| crystal | symmetry | system | functional | Bader atomic charge of chromium in the transition-state configuration [e] | magnetic moment of Cr at the transition state [Bohr magnetons] | relaxation volume at the saddle point [Å^3] | minimum Cr-B distance at the transition state [Å] | minimum Cr-Nb distance at the transition state [Å] |
|---|---|---|---|---|---|---|---|---|
| NbB₂ | P6/mmm, no. 191 | chromium diffusing interstitially | r²SCAN | 0.29 | 0 | 18.2 | 1.97 | 2.07 |